DFT results

Compound  Case  Functional  Remark  Result
gallium(III) antimonide  C substituting for Ga  HSE06  this method missed its lab check  q_min (lowest stable charge state) -1 e
[TiCl₆]²⁻ dianion in the aqueous phase  octahedral structure, 2S + 1 = 1  ωB97M-V/SMD//B3LYP-D4 with 12 explicit outer waters  -  total IAO charge on the outer water molecules -0.23 e